Calculated properties

Crystal	Space group	Case	Functional	Remark	Result
amorphous In-Ga-Zn oxide (In:Ga:Zn = 2:1:2)	-	O atom (bonded to 1 Ga and 3 Zn; 2.49 Å from the defect) at interstitial H (charge -1; as H on metal; nearest metals In at 1.8 Å, In at 2.2 Å, Ga at 2.7 Å, Zn at 2.8 Å and Ga at 2.9 Å)	DFT (r2SCAN)	not checked against measurements; a learned potential made the glass; usually not the lowest form at this charge; without the cell's charged background, about 0.2 eV higher per unit of positive charge; with the core hole its sign may differ	ΔE_B(O 1s, initial state) with respect to the pristine-film O average 0.45 eV; defect-induced initial-state shift in the O 1s binding energy of the same atom -0.06 eV
bare tetragonal SrTiO3(001), SrO-ended	-	ordered monolayer of the amine C6H7N (R-NH2 → RNH2*, R = phenyl), 2.2 molecules per nm², 2 per cell	r2SCAN+rVV10 on rev-vdW-DF2 geometries	not checked against measurements; protons moved, so the layer isn't quite the equation's product	SAM formation energy per molecule vs the unfunctionalized surface and gas-phase precursor (negative if exothermic) -1.32 eV
aqueous-phase Si–N bond scission in the SiCN cluster model Si(CH3)(NH2)2-NHSiH3 by HO2⁻ without O–O cleavage in the anion	-	3 further explicit waters, etchant at 1 mol/L, associative path	LC-ωPBE-D3(BJ)/SMD//B3LYP-D4	this method missed its lab check; in ωB97M-V/SMD it lies below a neighboring minimum, so is no barrier from that side	Gibbs free energy change from the isolated reactants to transition state 3 (silicon–nitrogen bond scission) at 25 °C 65.9 kJ/mol
a free-standing (011) film of 8 cation layers cut from polar orthorhombic (Pca21) Hf0.5Zr0.5O2	-	polar axis c, Hf and Zr in alternate planes, with 2 × (F⁻ added on the positive face and O replaced by F on the negative face) per 37 Å² cell	r2SCAN+rVV10	not checked against measurements; it may have no barrier to the lower form; only metastable	cation Bader charge averaged over cation layer 1 (layer 1 at the positive polar face) 2.64 e; cation Bader charge averaged over cation layer 2 (layer 1 at the positive polar face) 2.68 e; cation Bader charge averaged over cation layer 3 (layer 1 at the positive polar face) 2.66 e; cation Bader charge averaged over cation layer 4 (layer 1 at the positive polar face) 2.67 e; cation Bader charge averaged over cation layer 5 (layer 1 at the positive polar face) 2.67 e; cation Bader charge averaged over cation layer 6 (layer 1 at the positive polar face) 2.66 e
amorphous In-Ga-Zn oxide (In:Ga:Zn = 1:2:1)	-	O atom (bonded to 1 In and 2 Ga; 3.64 Å from the defect) at interstitial H (charge +1; as a hydroxyl; nearest metals Ga at 2.4 Å, Ga at 2.8 Å, Ga at 2.8 Å, Zn at 2.8 Å and Ga at 2.9 Å)	DFT (r2SCAN)	not checked against measurements; a learned potential made the glass; includes a lasting rearrangement of the glass; without the cell's charged background, about 0.2 eV higher per unit of positive charge; with the core hole its sign may differ	ΔE_B(O 1s, initial state) with respect to the pristine-film O average 0.04 eV; defect-induced initial-state shift in the O 1s binding energy of the same atom 0.12 eV
HBr adsorbed on α-cristobalite SiO2(101) with 4.9 OCH3 per nm²	-	coverage 0.61 per nm², intact	r2SCAN+rVV10	distant slab atoms move, so it may depend on the cell's size; at best metastable, as a reacted form is lower in r2SCAN+rVV10	surface preparation energy (distortion to the adsorption geometry) 0.08 eV; distortion energy of the adsorbate, E_dist,ads 0.03 eV; adsorbate-surface interaction energy relative to the deformed fragments -0.47 eV; nonlocal dispersion component of E_ads -0.12 eV; zero-point vibrational energy difference upon adsorption 0.05 eV; highest harmonic wavenumber of the adsorbate 2046 cm^-1
gas-phase dissociative ionization e⁻ + SiF(NMe2) → SiF + NMe2⁺ (rearranged) + 2 e⁻	-	-	B2GP-PLYP-D3(BJ)//ωB97X-D3(BJ)	not checked against measurements	thermochemical threshold at 0 K 9.91 eV
OsAl	Pm-3m	vacancy-assisted Hf migration, starting from Hf on Os's site and a vacancy of Os, whose lowest pair has Hf moved to Al's site	optB86b-vdW on r2SCAN geometries	not checked against measurements; the host rearranges differently round the pair and the lone vacancy	impurity–vacancy binding energy (positive if attractive) 0.52 eV
a-In–Ga–Zn–O with cation ratio In:Ga:Zn = 2:3:1	-	O atom (neighbours Ga at 1.99 Å (which has 5 O), Ga at 2.04 Å (5 O), In at 2.13 Å (4 O), In at 2.20 Å (6 O); 2.48 Å from the defect) at interstitial H (charge -1; as H on metal; nearest metals Ga at 1.7 Å, In at 1.9 Å, Ga at 2.8 Å, Ga at 3.0 Å and Ga at 3.0 Å)	HSE06 ΔSCF on r2SCAN geometries	not checked against measurements; a learned potential made the glass; usually not the lowest form at this charge; without the cell's charged background, about 0.2 eV higher per unit of positive charge	O 1s XPS binding energy shift vs. the mean over O atoms in the defect-free film -0.26 eV
subsurface interstitial N under the Sc-terminated ScSi(010) surface	-	axes c < a < b, 1.7 N atoms/nm², most stable site 2.15 to 4.3 Å deep	RPBE on rescaled rev-vdW-DF2 geometries	the same calculation in rev-vdW-DF2 missed its lab check on pure metals; run without spin, though it may be magnetic	absorption energy of N relative to NH3(g) − 3/2 H2(g) (negative = exothermic) 0.35 eV
IrSi	Pnma	Zn migration by the vacancy mechanism, on Si's site, paired with a vacancy of Si, axes b < a < c	DFT (r2SCAN)	not checked against measurements; activation energies built on it missed their lab check	migration barrier E_m (∥ [010]) 1.00 eV; upper bound on the 3D migration barrier 1.76 eV; energy of the highest solute–vacancy exchange transition state above the lowest-energy solute–vacancy pair 0.57 eV
IGZO (InGaZnO4)	-	recoiling O atom, layered, Ga/Zn-ordered structure, axes b < a < c, bonded to 3 In and 1 Zn, 182-atom cell at 0 K, kicked along [0.54 -0.85 1], 38° from pointing at a bonded neighbour, on a line that passes 0.7 Å from the O atom 4.7 Å ahead, one trajectory after a recoil of 18.8 eV	r2SCAN molecular dynamics	may be off, as a trajectory didn't conserve energy well	distance of the primary knock-on atom (PKA) from its initial position at 28.63 fs 2.78 Å; distance of the primary knock-on atom (PKA) from its initial position at 41.47 fs 3.38 Å; distance of the primary knock-on atom (PKA) from its initial position at 63.05 fs 3.45 Å; distance of the primary knock-on atom (PKA) from its initial position at 94.76 fs 3.50 Å; distance of the primary knock-on atom (PKA) from its initial position at 138.74 fs 3.29 Å; distance of the primary knock-on atom (PKA) from its initial position at 209.11 fs 3.63 Å
B3 aluminium phosphide	-	substitutional Li impurity at the Al site	DFT (r2SCAN)	-	Bader charge of the Li atom in charge state -2 0.85 e
pre-reactive complex for the protonolysis reaction Ti(CH3O)2I2 + CH3OH → Ti(CH3O)3I + HI in the gas phase	-	singlet	ωB97X-D3(BJ)	-	distance between the H and I atoms that become bonded in the reaction 2.73 Å; H–I Mayer BO (bond made in the reaction) 0.04
AlN(0001) with three OH and one H2O per four outermost Al atoms, one on each	-	surface Al atom (bonded to 3 N, and to O of the adsorbate; 1.8 Å below the adsorbate-free surface's top heavy atom) beside reacted acetic acid (split into C2H3O2 (on Al) and H (on O)), coverage 1.00 per nm²	r2SCAN on r2SCAN+rVV10 geometries	the slab has an unscreened polarization field; the surface is metastable, as it has a lower form; other products may be lower	Bader atomic charge q(Al) in the electronic ground state 2.43 e; Bader charge of Al with the core hole (hole charge included) 2.77 e
CuCl(110)	-	reaction Cu* + Cl* + 2 PEt3(g) → Cu vacancy + CuCl(PEt3)2(g) at a top Cu atom (originally bonded to 3 Cl), 1.60 nm² cell	RPBE//r2SCAN+rVV10	not checked against measurements; the whole slab distorted, so it may not be the real surface	energy change of the overall reaction per etched atom -0.95 eV
boron nitride (BN)	F-43m	complex of a vacancy on the B sublattice and a substitutional S impurity at the N site, charge -2, atom: B with 3 N at 1.55 to 1.56 Å and 1 S at 1.79 Å, 1.8 Å from the defect	HSE06 ΔSCF on r2SCAN geometries	such values missed their lab check, which had only other elements	B 1s core-electron binding energy shift (ΔCEBE) relative to the pristine lattice -1.84 eV
Ru(10-10) with 1.1 F per nm² on its terrace	-	etch step *RuO3 + *F → RuO3F(g) (the Ru is an adatom, and takes F from the terrace), 0.92 nm² cell	r2SCAN+rVV10	not checked against measurements; r2SCAN+rVV10's magnetism here may be an artefact	forward activation energy, relative to the initial state (IS) 0.32 eV
adsorbed H atom on the Si-terminated NiSi2(111) surface precovered with 6.1 I atoms/nm²	-	1.15 nm² cell	rev-vdW-DF2	this method missed its lab check on clean surfaces	formation energy relative to H2(g) -0.23 eV; shift in adsorption energy vs. the clean surface (positive if weaker) 0.05 eV
amorphous In-Zn oxide (In:Zn = 2:1)	-	O atom (bonded to 3 In and 1 Zn; 2.72 Å from the defect) at interstitial H (charge -1; as H on metal; nearest metals Zn at 1.9 Å, In at 2.0 Å, Zn at 2.1 Å, Zn at 2.8 Å and In at 3.3 Å)	HSE06 on r2SCAN geometries	such values missed their lab check; a learned potential made the glass; usually not the lowest form at this charge	¹⁷O QCC (C_Q) -2.38 MHz
amorphous In-Zn oxide (In:Zn = 1:2)	-	In atom (bonded to 5 O at 2.08 to 2.30 Å), defect-free, quenched sample 4	r2SCAN with semicore states	such values missed their lab check, which had only other elements; a learned potential made the glass	¹¹⁵In NQCC (C_Q) -168 MHz
zinc-blende GaP	F-43m	I on P's site	DFT (r2SCAN)	-	unpaired-spin count for q = +2 0.0; unpaired-spin count for q = +1 1; unpaired-spin count for q = 0 0.0; m_loc(I), q = +1, PAW-sphere projection 0.01 μ_B
CH3CH(CH3)NH2 on η2-CuAl(001), Al/Cu termination, axes chosen so that b < c < a	-	-	RPBE//rev-vdW-DF2	the same calculation in rev-vdW-DF2 missed its lab check	adsorption energy ΔE_ads (exothermic negative) -0.70 eV; formation energy w.r.t. CH4(g) + NH3(g) + H2(g) 1.86 eV
rhodium silicide (RhSi)	Pnma	vacancy-assisted Ta migration, on Rh's site, paired with a vacancy of Rh, axes b < a < c	PBEsol on r2SCAN geometries	the same calculation in r2SCAN missed its lab check; may not be converged with the cell's size; an upper bound	activation energy of diffusion at a fixed vacancy concentration 2.49 eV
a-In–Ga–Zn–O with cation ratio In:Ga:Zn = 1:3:2	-	Ga atom (neighbours O at 1.90, 1.95, 1.98 and 2.03 Å; H at 1.69 Å; nearest metal Zn at 2.82 Å; 1.69 Å from the defect) at an O vacancy with one H 3.9 Å away (charge -1; as H on metal; the missing O was bonded to 1 Ga and 3 Zn; the metals nearest to the vacant site are Ga at 1.6 Å, Zn at 1.6 Å, Ga at 2.0 Å, Ga at 3.2 Å and Ga at 3.3 Å)	r2SCAN ΔSCF	not checked against measurements; a learned potential made the glass; it may ionize in a larger cell; metals trap two of the electrons, and in HSE06 such forms are almost never as stable as charge +1; without the cell's charged background, about 0.2 eV higher per unit of positive charge	Ga 2p XPS binding energy shift vs. the mean over Ga atoms in the defect-free film 0.02 eV
Co	Fm-3m	(11 -1 1) surface, unreconstructed, vicinal to (100)	LDA on rescaled PBEsol geometries	not checked against measurements	WF 5.02 eV
a-Ga-Zn-O (cation ratio Ga:Zn = 1:2)	-	O atom (bonded to 1 Ga and 3 Zn at 1.92 to 2.13 Å), defect-free, quenched sample 5	r2SCAN with semicore states	such values missed their lab check; a learned potential made the glass	¹⁷O QCC (C_Q) 3.02 MHz
diamond cubic silicon	Fd-3m	complex of substitutional C and substitutional C, net spin 0 μB at charge 0 and 1 μB at charge -1	HISS	the spin is unsure; may be a broken-symmetry spin state; the pair isn't bound at some charges; other motions may carry the capture; such barriers missed their lab check, and real ones can be far lower	Marcus barrier for electron capture in charge state 0 0.39 eV
Al(CH3)3Br* → Al(CH3)3* + Br* over the clean Al-terminated D023-ZrAl3(110) surface	-	-	optB88-vdW//rev-vdW-DF2	the same calculation in rev-vdW-DF2 missed its lab check; only an estimate, as no saddle converged	intrinsic activation energy of the surface step, from the adsorbed reactant 0.09 eV
a-HfO2 (6.7 OH/nm²)	-	C atom (bonded to 3 H and N; one of 2 alike) of intact adsorbed SiH3(NMe2), coverage 0.84 per nm²	HSE06 ΔSCF on r2SCAN+rVV10 geometries	not checked against measurements; one small patch, and a learned potential made the glass	core-level C 1s binding-energy shift (relative to C bonded to 3 H and N in gaseous SiH3(NMe2)) -1.03 eV
wurtzite ZnO, clean (10-10) surface	-	ordered monolayer of the thiol C11H24OS (R-SH → RS* + H*, R = 11-hydroxyundecyl, H* on a surface anion)	optB88-vdW on rev-vdW-DF2 geometries	this kind of calculation missed its lab check	coverage Γ of lowest E per molecule (tested at 2.98, 3.98 and 4.47) 2.98 molecules/nm²
pentatitanium trisilicide (Ti5Si3)	P63/mcm	N diffusing interstitially	DFT (r2SCAN)	not checked against measurements	classical energy barrier to three-dimensional migration (no ZPE) 4.48 eV; ZPE-corrected migration barrier for 3D diffusion 4.47 eV